Relaxed structures from a DFT study of these cases:
- Si on As's site with added H near the interface of Al2O3 on As-terminated In0.5Ga0.5As(001)
- Si on As's site near the interface of Al2O3 on As-terminated In0.5Ga0.5As(001)

They can include metastable forms and reference structures, such as a clean host or a free molecule. Learned potentials proposed many of the starting structures, and made any amorphous part.

A periodic cell (Al58As55Ga24H4In24O81Si, charge +1), relaxed in r2SCAN:
247
Lattice="11.849 0 0 0 11.7451 0 -0.5169 -0.4714 31.2563" pbc="T T T"
As 0.929 0.73 0.232
As 7.938 2.071 0.236
As 4.127 4.715 0.196
As 8.127 7.742 0.253
As 10.632 4.843 0.396
H 5.225 5.748 0.397
As 0.656 6.503 0.459
As 9.602 9.709 0.636
As 3.509 9.422 0.675
In 5.847 8.753 1.532
In 11.793 2.764 1.561
Ga 8.519 0.017 1.738
In 5.715 2.959 1.652
Ga 2.642 11.52 1.664
Ga 2.593 5.712 1.869
Ga 9.005 5.951 1.87
In 11.699 8.616 1.861
As 4.109 1.342 3.026
As 10.068 1.413 3.108
As 7.37 4.438 3.095
As 4.141 7.229 3.124
As 7.255 10.2 3.224
As 1.402 4.13 3.293
As 1.37 10.149 3.312
As 10.138 7.312 3.51
In 5.643 -0.062 4.649
Ga 8.671 2.86 4.579
Ga 2.836 2.756 4.684
In 5.709 5.763 4.665
Ga 2.792 8.655 4.678
In 11.568 11.652 4.672
In 11.709 5.662 4.775
Ga 8.654 8.776 4.774
As 1.412 1.318 6.127
As 7.307 1.39 6.075
As 4.161 4.25 6.148
As 4.11 10.169 6.139
As 10.006 4.253 6.155
As 1.443 7.2 6.168
As 7.274 7.249 6.152
As 10.028 10.213 6.211
Ga 8.652 -0.052 7.613
In 11.659 2.802 7.605
Ga 2.784 5.729 7.618
Ga 8.656 5.768 7.618
In 11.655 8.679 7.619
Ga 2.747 11.608 7.633
In 5.755 2.81 7.651
In 5.705 8.722 7.653
As 4.131 1.33 9.088
As 10.05 1.356 9.072
As 1.397 4.287 9.065
As 7.32 4.307 9.107
As 4.127 7.192 9.074
As 10.034 7.221 9.078
As 1.397 10.142 9.098
As 7.323 10.204 9.075
Ga 2.766 2.824 10.545
In 5.744 -0.106 10.609
In 11.64 -0.117 10.563
Ga 8.714 2.838 10.56
In 11.608 5.721 10.566
In 5.684 5.751 10.614
Ga 2.756 8.639 10.557
Ga 8.677 8.728 10.56
As 1.373 1.395 11.987
As 7.353 1.409 12.02
As 1.364 7.179 12.006
As 7.317 7.239 11.996
As 4.175 10.061 11.983
As 10.071 10.166 12.036
As 4.117 4.228 12.061
As 10.069 4.232 12.061
Ga 2.787 -0.142 13.308
Ga 8.755 -0.01 13.5
Ga 2.67 5.67 13.507
Ga 8.592 5.705 13.463
In -0.203 8.665 13.538
In -0.185 2.795 13.621
In 5.826 2.892 13.631
In 5.744 8.644 13.599
As 4.146 1.246 14.76
As 1.457 10.233 14.808
As 4.025 7.101 14.936
As 9.97 7.142 14.867
As 7.415 10.263 14.887
Si 7.342 4.405 15.046
As 10.129 1.321 15.147
As 1.38 4.248 15.149
Ga 2.867 8.848 16.294
Ga 8.775 8.771 16.331
In 5.621 -0.19 16.376
Ga 2.798 2.514 16.395
Ga 8.658 2.955 16.45
In 5.592 5.684 16.541
In 11.502 5.778 16.503
In -0.094 -0.245 16.627
As 0.758 7.967 17.499
As 6.576 7.966 17.513
H 8.422 0.286 17.733
As 2.134 0.572 17.774
As 7.336 1.343 17.765
As 4.552 3.505 17.757
As 10.647 9.456 17.936
As 4.68 9.602 17.863
As 9.988 4.488 18.258
H 1.092 7.689 18.951
Al 3.007 3.956 19.441
O 9.61 -0.248 19.736
O 1.407 4.666 19.754
O 6.882 5.896 19.822
Al -0.163 3.746 19.866
Al 6.921 7.844 19.908
O 0.004 1.955 19.957
Al 8.639 5.708 19.969
Al 1.577 1.05 20.08
Al 7.469 1.741 20.191
O 6.94 9.618 20.185
O 4.525 0.355 20.306
O 8.776 7.485 20.396
Al 10.407 1.047 20.493
O 9.139 2.33 20.517
Al 8.335 10.668 20.515
O 3.823 5.16 20.562
Al 5.633 10.827 20.629
Al 4.504 1.971 20.744
O 2.741 2.496 20.657
O 6.103 2.8 20.698
Al 5.478 5.747 20.873
O 7.133 0.167 20.96
Al 2.131 5.84 21.045
O 5.455 7.515 21.084
O 1.151 -0.128 21.277
O 2.634 7.517 21.413
O 11.152 3.853 21.596
O 8.747 4.956 21.599
O 0.386 6.387 21.604
Al 9.852 8.242 21.654
O -0.3 8.891 21.845
O 9.134 9.867 21.877
Al 9.338 3.32 22.011
Al 4.145 8.316 22.009
O 4.734 10.035 22.012
O 10.506 0.734 22.273
O 6.243 5.13 22.404
Al 1.081 7.847 22.398
Al 0.661 10.398 22.368
O 4.42 2.649 22.491
Al 6.181 3.329 22.454
O 1.989 4.756 22.501
O 7.796 2.549 22.637
Al 0.188 4.984 22.63
Al 2.713 3.184 22.72
Al 7.929 5.898 22.913
O 9.293 7.159 22.983
O 1.936 9.391 23.042
Al 9.746 10.851 23.209
Al 11.413 1.841 23.333
O 1.245 2.406 23.303
Al 4.797 10.97 23.575
O 5.896 0.736 23.746
O 10.097 2.99 23.674
O 4.107 7.715 23.717
O 11.419 10.729 23.817
O 8.479 0.016 24.004
Al 7.48 1.473 24.003
O 3.536 0.506 24.113
O 1.236 7.286 24.101
O 7.098 7.058 24.225
O 6.118 3.145 24.309
O -0.401 5.159 24.318
Al 4.639 1.934 24.421
O 8.316 4.851 24.379
O 6.138 9.996 24.365
O 9.066 9.433 24.531
O 3.227 3.287 24.608
Al 8.817 7.712 24.617
Al 2.587 8.557 24.564
Al 5.403 7.183 24.779
Al 9.957 4.288 24.892
O 3.771 9.961 24.852
O -0.038 1.401 25.019
Al 7.72 10.441 24.951
Al 6.683 4.623 25.098
Al 1.531 2.385 25.2
O 5.122 5.476 25.262
Al 0.828 6.053 25.328
Al -0.125 -0.293 25.395
Al 3.022 -0.306 25.667
O 7.911 1.656 25.798
Al 3.613 4.603 25.793
O 2.492 5.892 25.942
O 1.358 10.731 25.944
O 9.581 6.954 25.953
Al 5.323 9.843 25.985
O 0.991 3.686 26.232
O 2.457 1.294 26.279
O 4.947 1.949 26.253
O 5.337 8.085 26.317
O 2.244 8.427 26.328
O 9.868 3.449 26.442
O 10.326 0.02 26.483
Al 9.543 1.654 26.584
O 7.112 10.261 26.592
Al 6.564 2.316 26.745
O 6.822 4.081 26.746
O 0.31 6.676 26.926
O 4.41 11.093 26.888
Al 10.6 7.535 27.229
O 11.158 9.23 27.267
Al 1.148 9.54 27.346
O 3.527 3.839 27.44
Al 3.512 2.02 27.521
Al 2.169 6.969 27.47
Al 1.11 3.637 27.971
Al 5.223 7.606 28.046
Al 10.632 10.804 27.987
Al 9.7 3.697 28.285
Al 6.763 4.825 28.342
O 3.85 6.514 28.252
Al 7.691 10.014 28.252
O 9.388 1.919 28.362
O 6.905 2.01 28.415
O 6.601 6.562 28.424
O 8.394 8.458 28.374
O 0.472 11.107 28.39
O 1.857 2.114 28.617
Al 4.756 11.204 28.648
O 11.359 4.096 28.675
O 1.703 5.268 28.696
O 1.784 8.423 28.672
O 9.057 11.102 28.722
O 8.471 4.896 28.757
O 10.338 6.751 28.822
O 4.714 9.136 28.801
O 4.454 1.323 28.897
Al 3.627 4.873 28.959
O 6.551 11.165 29.017
Al 8.442 6.844 29.07
Al 8.013 0.801 29.19
O 5.429 4.082 29.218
O 2.984 11.017 29.208
Al 1.562 0.444 29.346
Al -0.067 5.738 29.291
Al 3.07 9.251 29.587
Al 5.675 2.337 29.681
H 9.489 9.446 30.46

A periodic cell (Al58As55Ga24H4In24O81Si, net moment 1 μB), relaxed in r2SCAN:
247
Lattice="11.849 0 0 0 11.7451 0 -0.5169 -0.4714 31.2563" pbc="T T T"
As 0.933 0.738 0.222
As 7.941 2.073 0.236
As 4.132 4.711 0.196
As 8.118 7.739 0.254
As 10.64 4.832 0.396
H 5.237 5.737 0.396
As 0.663 6.497 0.48
As 3.477 9.372 0.644
As 9.599 9.701 0.639
In 11.798 2.756 1.564
In 5.804 8.726 1.552
Ga 2.647 11.483 1.621
Ga 8.519 0.007 1.742
In 5.716 2.946 1.67
Ga 2.612 5.709 1.889
Ga 9.003 5.94 1.86
In 11.693 8.608 1.876
As 4.106 1.313 3.017
As 10.077 1.392 3.109
As 7.379 4.422 3.105
As 4.17 7.195 3.166
As 7.251 10.18 3.214
As 1.411 4.117 3.297
As 1.386 10.136 3.305
As 10.135 7.29 3.513
Ga 8.68 2.838 4.58
In 5.649 11.668 4.648
Ga 2.843 2.73 4.682
In 5.713 5.726 4.689
Ga 2.8 8.639 4.679
In 11.579 11.626 4.673
In 11.713 5.646 4.781
Ga 8.649 8.755 4.773
As 1.417 1.297 6.13
As 7.314 1.371 6.079
As 4.119 10.152 6.143
As 4.168 4.211 6.163
As 10.014 4.231 6.16
As 1.449 7.185 6.17
As 7.28 7.229 6.163
As 10.033 10.187 6.208
Ga 8.659 -0.078 7.611
In 11.666 2.779 7.609
Ga 2.789 5.704 7.614
Ga 8.663 5.749 7.619
In 11.659 8.657 7.625
Ga 2.755 11.588 7.635
In 5.761 2.779 7.663
In 5.708 8.701 7.657
As 4.137 1.302 9.101
As 10.054 1.332 9.074
As 1.404 4.267 9.069
As 7.324 4.29 9.113
As 4.128 7.171 9.076
As 10.039 7.199 9.086
As 1.403 10.123 9.103
As 7.326 10.185 9.081
Ga 2.772 2.806 10.547
In 5.749 -0.133 10.621
In 11.645 -0.137 10.565
Ga 8.719 2.816 10.555
In 5.688 5.731 10.615
In 11.616 5.699 10.567
Ga 2.761 8.616 10.56
Ga 8.678 8.707 10.561
As 1.378 1.378 11.993
As 7.351 1.399 12.027
As 1.365 7.161 12.014
As 7.313 7.226 12.005
As 4.175 10.041 11.995
As 10.072 10.147 12.039
As 4.119 4.213 12.071
As 10.07 4.214 12.061
Ga 2.787 -0.16 13.315
Ga 8.755 -0.028 13.489
Ga 2.675 5.657 13.512
Ga 8.596 5.68 13.455
In -0.199 8.647 13.537
In -0.181 2.78 13.621
In 5.831 2.879 13.635
In 5.741 8.621 13.611
As 4.141 1.24 14.772
As 1.443 10.228 14.818
As 9.963 7.129 14.866
As 7.411 10.255 14.888
As 4.016 7.088 14.961
As 10.127 1.306 15.146
Si 7.336 4.408 15.053
As 1.383 4.232 15.158
Ga 2.856 8.843 16.296
Ga 8.772 8.761 16.326
In 5.623 -0.201 16.371
Ga 2.795 2.495 16.42
Ga 8.655 2.935 16.42
In 5.611 5.676 16.544
In 11.5 5.77 16.496
In -0.096 11.49 16.626
As 0.751 7.958 17.505
As 6.567 7.97 17.516
H 8.427 0.277 17.733
As 2.121 0.559 17.793
As 7.341 1.334 17.759
As 4.553 3.495 17.782
As 10.639 9.446 17.935
As 4.669 9.607 17.872
As 9.981 4.49 18.259
H 1.079 7.671 18.958
Al 2.998 3.97 19.439
O 9.615 -0.24 19.744
O 1.402 4.682 19.757
O 6.885 5.905 19.827
Al -0.171 3.761 19.865
Al 6.922 7.853 19.905
O 0.001 1.97 19.966
Al 8.642 5.715 19.967
Al 1.574 1.065 20.087
Al 7.475 1.748 20.177
O 6.941 9.627 20.188
O 4.528 0.38 20.308
O 8.776 7.494 20.4
Al 10.408 1.057 20.496
O 9.139 2.338 20.523
Al 8.335 10.677 20.516
O 3.821 5.175 20.562
Al 5.628 10.841 20.614
Al 4.512 2.006 20.708
O 2.731 2.515 20.673
O 6.124 2.817 20.694
Al 5.478 5.757 20.873
O 7.134 0.178 20.954
Al 2.13 5.855 21.044
O 5.456 7.525 21.085
O 1.147 -0.109 21.289
O 2.633 7.533 21.41
O 11.152 3.865 21.599
O 8.748 4.967 21.602
O 0.385 6.401 21.605
Al 9.851 8.253 21.654
O -0.301 8.905 21.846
O 9.132 9.878 21.88
Al 9.339 3.331 22.014
Al 4.146 8.33 22.003
O 4.734 10.05 22.005
O 10.504 0.744 22.278
Al 6.186 3.338 22.45
O 6.245 5.141 22.405
Al 1.081 7.862 22.395
Al 0.658 10.411 22.372
O 4.429 2.669 22.476
O 1.99 4.769 22.499
O 7.801 2.563 22.648
Al 0.19 4.996 22.629
Al 2.715 3.191 22.692
Al 7.931 5.91 22.912
O 9.297 7.171 22.985
O 1.936 9.405 23.04
Al 9.745 10.865 23.211
Al 11.418 1.855 23.33
O 1.247 2.423 23.296
Al 4.799 10.987 23.567
O 5.897 0.75 23.747
O 10.102 3.003 23.677
O 4.109 7.729 23.712
O 11.417 10.737 23.821
O 8.478 0.028 24.008
Al 7.479 1.485 24.008
O 3.537 0.522 24.106
O 1.24 7.299 24.095
O 7.099 7.072 24.222
O 6.118 3.158 24.307
O -0.401 5.174 24.316
Al 4.639 1.951 24.416
O 8.318 4.865 24.38
O 6.139 10.009 24.359
O 9.066 9.443 24.532
O 3.23 3.299 24.6
Al 8.819 7.722 24.619
Al 2.59 8.571 24.559
Al 5.403 7.193 24.774
O 3.773 9.976 24.844
Al 9.96 4.301 24.894
O -0.027 1.412 25.013
Al 7.72 10.45 24.95
Al 6.684 4.633 25.096
Al 1.539 2.4 25.191
O 5.123 5.488 25.258
Al 0.831 6.069 25.321
Al -0.122 -0.277 25.395
Al 3.025 -0.29 25.661
O 7.908 1.669 25.802
Al 3.612 4.614 25.789
O 2.495 5.906 25.937
O 1.362 10.745 25.937
O 9.58 6.966 25.956
Al 5.323 9.855 25.98
O 0.994 3.7 26.224
O 2.461 1.308 26.274
O 4.946 1.968 26.25
O 5.335 8.096 26.31
O 2.248 8.441 26.321
O 9.868 3.46 26.444
O 10.327 0.037 26.481
Al 9.539 1.668 26.59
O 7.113 10.263 26.589
O 6.824 4.094 26.745
Al 6.561 2.33 26.75
O 0.313 6.697 26.91
O 4.417 11.112 26.876
Al 10.603 7.544 27.233
O 11.157 9.243 27.263
Al 1.15 9.555 27.339
O 3.524 3.855 27.438
Al 3.511 2.035 27.52
Al 2.165 6.983 27.467
Al 1.113 3.655 27.965
Al 5.22 7.62 28.041
Al 10.633 10.817 27.985
O 3.848 6.528 28.247
Al 9.701 3.708 28.293
Al 6.764 4.843 28.339
Al 7.694 10.022 28.251
O 9.387 1.931 28.365
O 6.905 2.024 28.419
O 6.601 6.579 28.418
O 8.403 8.467 28.374
O 0.472 11.124 28.377
O 1.857 2.13 28.609
Al 4.757 11.218 28.639
O 11.362 4.105 28.673
O 1.699 5.286 28.694
O 1.783 8.44 28.661
O 9.056 11.114 28.716
O 8.472 4.91 28.755
O 10.348 6.758 28.826
O 4.713 9.155 28.784
O 4.457 1.338 28.892
Al 3.627 4.888 28.961
O 6.552 11.176 29.008
Al 8.446 6.857 29.081
Al 8.009 0.809 29.195
O 5.431 4.097 29.213
O 2.983 11.035 29.188
Al 1.561 0.459 29.342
Al -0.069 5.738 29.321
Al 3.07 9.271 29.582
Al 5.674 2.353 29.689
H 9.5 9.436 30.465

A periodic cell (Al58As55Ga24H4In24O81Si, charge -1), relaxed in r2SCAN:
247
Lattice="11.849 0 0 0 11.7451 0 -0.5169 -0.4714 31.2563" pbc="T T T"
As 0.937 0.739 0.217
As 7.94 2.072 0.232
As 4.132 4.697 0.191
As 8.116 7.734 0.25
As 10.644 4.817 0.392
H 5.24 5.719 0.394
As 0.664 6.488 0.489
As 3.47 9.348 0.627
As 9.601 9.693 0.638
In 11.799 2.745 1.571
In 5.787 8.709 1.566
Ga 2.646 11.459 1.605
Ga 8.521 -0.004 1.747
In 5.716 2.929 1.687
Ga 2.619 5.699 1.899
Ga 9.001 5.925 1.851
In 11.687 8.594 1.89
As 4.103 1.29 3.015
As 10.081 1.373 3.113
As 7.384 4.407 3.11
As 4.18 7.173 3.183
As 7.253 10.163 3.212
As 1.416 4.103 3.301
As 1.391 10.121 3.303
As 10.13 7.266 3.513
Ga 8.685 2.819 4.584
Ga 2.845 2.709 4.686
In 5.712 5.702 4.702
Ga 2.804 8.626 4.681
In 11.584 11.604 4.68
In 5.654 11.65 4.653
In 11.715 5.628 4.79
Ga 8.649 8.733 4.777
As 1.419 1.278 6.134
As 7.319 1.352 6.085
As 4.124 10.133 6.149
As 4.17 4.183 6.172
As 10.018 4.21 6.166
As 1.452 7.171 6.173
As 7.282 7.21 6.171
As 10.036 10.162 6.21
Ga 8.665 -0.103 7.612
In 11.67 2.758 7.616
Ga 2.792 5.683 7.613
Ga 8.666 5.729 7.62
In 11.662 8.637 7.636
Ga 2.759 11.567 7.638
In 5.764 2.754 7.671
In 5.711 8.681 7.665
As 4.14 1.279 9.112
As 10.055 1.31 9.078
As 1.407 4.251 9.073
As 7.325 4.273 9.119
As 4.127 7.151 9.082
As 10.038 7.178 9.094
As 1.406 10.107 9.11
As 7.327 10.169 9.088
Ga 2.776 2.789 10.546
In 5.752 -0.155 10.629
In 11.647 -0.154 10.567
Ga 8.72 2.794 10.55
In 5.69 5.713 10.616
In 11.621 5.677 10.567
Ga 2.762 8.594 10.561
Ga 8.678 8.687 10.562
As 1.379 1.365 11.998
As 7.345 1.39 12.035
As 1.361 7.146 12.022
As 7.306 7.214 12.013
As 4.171 10.025 12.006
As 10.072 10.131 12.044
As 4.12 4.198 12.081
As 10.068 4.197 12.062
Ga 2.783 -0.175 13.319
Ga 8.597 5.659 13.446
Ga 8.753 -0.046 13.474
Ga 2.676 5.645 13.507
In -0.195 8.632 13.533
In -0.18 2.767 13.618
In 5.832 2.868 13.636
In 5.734 8.599 13.618
As 4.134 1.234 14.782
As 1.426 10.229 14.829
As 9.954 7.12 14.864
As 7.404 10.247 14.887
As 4.003 7.075 14.984
As 10.12 1.293 15.143
Si 7.33 4.411 15.059
As 1.383 4.219 15.164
Ga 2.841 8.838 16.293
Ga 8.768 8.753 16.322
In 5.622 -0.212 16.363
Ga 2.788 2.477 16.438
Ga 8.649 2.916 16.385
In 5.628 5.673 16.541
In 11.496 5.762 16.486
In -0.104 11.483 16.623
As 0.741 7.949 17.508
As 6.556 7.974 17.519
H 8.427 0.267 17.731
As 7.344 1.326 17.748
As 2.101 0.551 17.809
As 4.55 3.484 17.806
As 10.629 9.438 17.935
As 4.656 9.613 17.879
As 9.973 4.494 18.26
H 1.066 7.655 18.961
Al 2.986 3.985 19.436
O 9.613 -0.233 19.751
O 1.393 4.697 19.76
O 6.884 5.912 19.831
Al -0.18 3.775 19.863
Al 6.919 7.861 19.902
O -0.004 1.984 19.975
Al 8.643 5.722 19.964
Al 1.569 1.077 20.092
Al 7.478 1.753 20.16
O 6.938 9.633 20.191
O 4.523 0.403 20.311
O 8.772 7.501 20.404
Al 10.405 1.067 20.497
O 9.137 2.345 20.528
Al 8.329 10.685 20.515
O 3.815 5.189 20.562
Al 5.617 10.853 20.593
Al 4.516 2.041 20.666
O 2.718 2.533 20.687
O 6.141 2.833 20.688
O 7.128 0.188 20.946
Al 5.476 5.765 20.872
Al 2.126 5.868 21.043
O 5.454 7.532 21.087
O 1.14 -0.091 21.302
O 2.628 7.547 21.408
O 11.149 3.875 21.603
O 8.748 4.976 21.602
O 0.382 6.413 21.608
Al 9.847 8.265 21.652
O -0.305 8.916 21.846
O 9.127 9.889 21.883
Al 9.337 3.34 22.015
Al 4.145 8.342 21.997
O 4.728 10.063 21.996
O 10.5 0.753 22.282
Al 6.189 3.345 22.444
O 6.244 5.151 22.406
Al 1.078 7.874 22.392
Al 0.652 10.422 22.374
O 4.434 2.686 22.461
O 1.99 4.781 22.498
Al 0.191 5.004 22.628
O 7.804 2.575 22.657
Al 2.714 3.195 22.663
Al 7.93 5.919 22.909
O 9.296 7.181 22.986
O 1.931 9.418 23.039
Al 9.743 10.882 23.207
Al 11.42 1.868 23.325
O 1.248 2.439 23.289
Al 4.797 11 23.557
O 5.895 0.761 23.748
O 10.103 3.012 23.68
O 4.106 7.74 23.707
O 11.411 10.743 23.823
O 8.474 0.037 24.01
Al 7.476 1.496 24.011
O 3.534 0.535 24.098
O 1.239 7.312 24.091
O 7.097 7.081 24.221
O 6.116 3.168 24.305
O -0.403 5.186 24.315
Al 4.637 1.966 24.409
O 8.318 4.877 24.38
O 6.136 10.019 24.352
O 9.063 9.45 24.533
O 3.232 3.308 24.592
Al 8.818 7.73 24.619
Al 2.589 8.583 24.555
Al 5.4 7.202 24.768
O 3.772 9.989 24.837
Al 9.96 4.311 24.895
Al 7.717 10.456 24.945
O -0.019 1.42 25.005
Al 6.682 4.644 25.09
Al 1.545 2.413 25.18
O 5.121 5.498 25.255
Al 0.831 6.082 25.315
Al -0.121 -0.265 25.393
Al 3.025 -0.277 25.654
O 7.904 1.679 25.805
Al 3.61 4.622 25.783
O 2.493 5.915 25.932
O 1.363 10.755 25.93
O 9.578 6.975 25.957
Al 5.32 9.864 25.972
O 4.944 1.982 26.247
O 0.996 3.708 26.217
O 2.462 1.319 26.268
O 5.331 8.106 26.303
O 2.25 8.452 26.316
O 9.867 3.47 26.445
O 10.329 0.053 26.479
Al 9.534 1.68 26.592
O 7.11 10.268 26.583
O 6.823 4.106 26.74
Al 6.558 2.342 26.752
O 0.312 6.713 26.899
O 4.417 11.125 26.867
Al 10.603 7.553 27.233
O 11.156 9.254 27.259
Al 1.15 9.566 27.334
O 3.52 3.866 27.435
Al 3.51 2.046 27.518
Al 2.161 6.992 27.465
Al 1.114 3.668 27.958
Al 5.217 7.63 28.035
Al 10.633 10.829 27.982
O 3.846 6.537 28.243
Al 7.694 10.028 28.246
Al 9.701 3.716 28.299
Al 6.764 4.856 28.334
O 9.385 1.941 28.366
O 6.903 2.035 28.419
O 6.6 6.592 28.409
O 8.409 8.475 28.367
O 0.474 11.136 28.368
O 1.857 2.141 28.603
Al 4.756 11.229 28.632
O 11.364 4.113 28.668
O 1.696 5.301 28.688
O 1.782 8.453 28.655
O 9.054 11.122 28.709
O 8.472 4.922 28.751
O 10.353 6.765 28.827
O 4.712 9.168 28.773
O 4.458 1.349 28.887
Al 3.627 4.898 28.962
O 6.55 11.183 28.999
Al 8.448 6.868 29.087
Al 8.004 0.816 29.197
O 5.431 4.11 29.206
O 2.983 11.046 29.177
Al 1.56 0.469 29.341
Al -0.072 5.74 29.337
Al 3.069 9.282 29.579
Al 5.672 2.365 29.694
H 9.515 9.427 30.467

A periodic cell (Al58As55Ga24H4In24O81Si, charge -1), relaxed in HSE06:
247
Lattice="11.849 0 0 0 11.7451 0 -0.5169 -0.4714 31.2563" pbc="T T T"
As 0.938 0.741 0.218
As 7.949 2.078 0.23
As 4.151 4.71 0.19
As 8.119 7.743 0.262
As 10.653 4.819 0.384
H 5.253 5.738 0.392
As 0.659 6.489 0.483
As 3.462 9.338 0.631
As 9.598 9.69 0.646
In 11.806 2.751 1.566
In 5.787 8.72 1.561
Ga 2.655 11.465 1.6
Ga 8.524 0.001 1.747
In 5.716 2.933 1.679
Ga 9.006 5.923 1.848
Ga 2.624 5.709 1.887
In 11.691 8.596 1.881
As 4.113 1.296 3.012
As 10.09 1.38 3.106
As 7.383 4.405 3.102
As 4.189 7.182 3.174
As 7.25 10.169 3.206
As 1.415 4.115 3.292
As 1.391 10.125 3.293
As 10.139 7.269 3.505
Ga 8.69 2.823 4.581
Ga 2.846 2.717 4.68
In 5.717 5.709 4.691
Ga 2.806 8.631 4.675
In 11.59 11.608 4.671
In 5.658 11.656 4.651
In 11.72 5.636 4.784
Ga 8.652 8.737 4.77
As 1.416 1.285 6.128
As 7.319 1.358 6.082
As 4.129 10.14 6.144
As 4.177 4.193 6.163
As 10.026 4.218 6.161
As 1.451 7.178 6.169
As 7.282 7.215 6.164
As 10.044 10.169 6.202
Ga 8.669 -0.097 7.609
In 11.673 2.765 7.612
Ga 2.796 5.691 7.61
Ga 8.67 5.736 7.618
In 11.665 8.646 7.63
Ga 2.761 11.577 7.635
In 5.766 2.764 7.664
In 5.715 8.687 7.657
As 4.146 1.291 9.107
As 10.062 1.319 9.075
As 1.405 4.259 9.07
As 7.323 4.281 9.115
As 4.135 7.161 9.079
As 10.046 7.188 9.091
As 1.403 10.116 9.108
As 7.326 10.174 9.084
Ga 2.779 2.8 10.546
Ga 8.722 2.801 10.549
In 5.756 -0.146 10.622
In 11.65 -0.146 10.566
In 5.693 5.722 10.612
In 11.626 5.688 10.564
Ga 2.765 8.604 10.56
Ga 8.682 8.695 10.562
As 1.377 1.374 11.998
As 7.343 1.395 12.034
As 1.361 7.155 12.022
As 7.304 7.222 12.012
As 4.179 10.037 12.003
As 10.078 10.14 12.045
As 4.127 4.21 12.081
As 10.075 4.208 12.058
Ga 2.79 -0.163 13.318
Ga 8.599 5.667 13.444
Ga 8.754 -0.039 13.477
Ga 2.68 5.657 13.51
In -0.191 8.641 13.533
In -0.179 2.778 13.615
In 5.834 2.874 13.634
In 5.736 8.61 13.615
As 4.137 1.247 14.788
As 1.43 10.236 14.827
As 9.96 7.128 14.863
As 7.396 10.254 14.89
As 4.011 7.093 14.986
As 10.126 1.304 15.142
Si 7.323 4.421 15.061
As 1.376 4.232 15.164
Ga 8.77 8.762 16.315
Ga 2.843 8.851 16.3
In 5.62 -0.2 16.366
Ga 2.783 2.495 16.439
Ga 8.651 2.925 16.389
In 5.62 5.682 16.541
In 11.494 5.775 16.491
In -0.093 -0.248 16.608
As 0.729 7.968 17.497
As 6.552 7.981 17.519
H 8.434 0.27 17.729
As 7.348 1.327 17.748
As 2.112 0.549 17.803
As 4.56 3.488 17.805
As 10.633 9.46 17.914
As 4.673 9.619 17.879
As 9.984 4.493 18.265
H 1.05 7.674 18.948
Al 2.995 3.973 19.447
O 9.605 -0.229 19.756
O 1.404 4.684 19.772
O 6.891 5.914 19.841
Al -0.172 3.765 19.873
Al 6.919 7.856 19.904
O -0.003 1.974 19.979
Al 8.649 5.723 19.972
Al 1.566 1.06 20.092
Al 7.478 1.743 20.162
O 6.94 9.626 20.201
O 4.52 0.387 20.319
O 8.777 7.5 20.406
Al 10.403 1.063 20.504
O 9.136 2.341 20.533
Al 8.326 10.684 20.517
O 3.823 5.18 20.571
Al 5.616 10.84 20.596
Al 4.519 2.02 20.683
O 2.728 2.519 20.695
O 6.138 2.815 20.696
O 7.121 0.179 20.942
Al 5.482 5.759 20.877
Al 2.135 5.854 21.055
O 5.454 7.523 21.093
O 1.123 -0.109 21.296
O 2.632 7.535 21.415
O 11.157 3.862 21.612
O 8.757 4.97 21.607
O 0.395 6.393 21.618
Al 9.835 8.264 21.663
O -0.312 8.895 21.854
O 9.132 9.893 21.884
Al 9.34 3.333 22.02
Al 4.146 8.334 22.003
O 4.728 10.054 22.004
O 10.499 0.752 22.288
Al 6.192 3.332 22.449
O 6.252 5.137 22.408
Al 1.08 7.86 22.395
Al 0.638 10.407 22.372
O 4.44 2.672 22.471
O 2.002 4.769 22.506
Al 0.206 4.986 22.638
O 7.806 2.566 22.662
Al 2.722 3.183 22.663
Al 7.933 5.902 22.914
O 9.27 7.182 22.988
O 1.921 9.408 23.037
Al 9.736 10.88 23.214
Al 11.427 1.866 23.319
O 1.254 2.437 23.287
Al 4.796 10.993 23.565
O 10.109 3.006 23.68
O 4.104 7.738 23.713
O 5.897 0.754 23.761
O 11.403 10.737 23.826
O 8.469 0.032 24.02
Al 7.475 1.494 24.02
O 3.542 0.527 24.105
O 1.242 7.303 24.093
O 7.086 7.046 24.246
O 6.123 3.162 24.311
O -0.396 5.177 24.323
Al 4.639 1.958 24.416
O 8.326 4.867 24.383
O 6.126 10.01 24.36
O 9.041 9.443 24.527
O 3.234 3.298 24.594
Al 8.802 7.723 24.625
Al 2.582 8.579 24.553
Al 5.387 7.19 24.779
O 3.765 9.982 24.841
Al 9.966 4.297 24.895
Al 7.704 10.452 24.946
O -0.003 1.411 24.991
Al 6.678 4.652 25.082
Al 1.554 2.403 25.177
O 5.105 5.486 25.252
Al 0.829 6.087 25.322
Al -0.117 -0.266 25.391
Al 3.027 -0.283 25.658
O 7.905 1.679 25.809
Al 3.596 4.611 25.787
O 2.487 5.91 25.94
O 1.363 10.752 25.934
O 9.581 6.991 25.958
Al 5.314 9.854 25.978
O 1.01 3.695 26.218
O 2.467 1.312 26.269
O 4.944 1.985 26.25
O 5.323 8.097 26.309
O 2.236 8.447 26.31
O 9.869 3.464 26.447
O 10.344 0.067 26.483
Al 9.528 1.681 26.602
O 7.103 10.255 26.583
Al 6.557 2.355 26.744
O 6.821 4.117 26.735
O 0.31 6.712 26.908
O 4.416 11.117 26.868
Al 10.601 7.556 27.237
O 11.155 9.257 27.265
Al 1.147 9.563 27.334
O 3.514 3.862 27.439
Al 3.509 2.042 27.518
Al 2.161 6.994 27.465
Al 1.125 3.663 27.956
Al 5.213 7.626 28.043
Al 10.639 10.834 27.981
O 3.842 6.535 28.248
Al 7.694 10.028 28.243
Al 9.702 3.718 28.303
Al 6.764 4.857 28.333
O 9.382 1.945 28.37
O 6.904 2.037 28.409
O 6.595 6.59 28.42
O 8.402 8.477 28.381
O 0.478 11.129 28.373
O 1.862 2.134 28.603
O 1.791 8.456 28.649
Al 4.759 11.228 28.629
O 11.369 4.109 28.659
O 8.47 4.923 28.748
O 1.696 5.292 28.693
O 9.054 11.126 28.697
O 10.349 6.763 28.825
O 4.715 9.165 28.776
O 4.462 1.346 28.885
Al 3.624 4.895 28.961
O 6.553 11.184 28.995
Al 8.445 6.87 29.093
Al 8 0.816 29.19
O 5.433 4.107 29.201
O 2.992 11.046 29.184
Al 1.565 0.465 29.342
Al -0.074 5.735 29.326
Al 3.074 9.283 29.58
Al 5.676 2.364 29.683
H 9.493 9.435 30.473
